{"compound": "β-Si₃N₄ (0001) facet functionalized with NH₂ at 6.0/nm² and NH at 6.0/nm²", "system": "surface N atom (bonded to 3 Si, and to Hf of the adsorbate; 1.2 Å below the adsorbate-free surface's top heavy atom) beside the adsorbed product of the step N-H* + N-Hf(NEtMe)3* → (N)2Hf(NEtMe)2* + HNEtMe (earlier: Hf(NEtMe)4 binds at N-H and loses NEtMe as HNEtMe), θ = 0.67 nm⁻²", "method": "r²SCAN on r²SCAN+rVV10 geometries", "remark": "the product may have lower forms", "Bader charge of N (ground state) [e]": -2.29, "Bader charge of N (with the core hole, counting its charge) [e]": -1.72}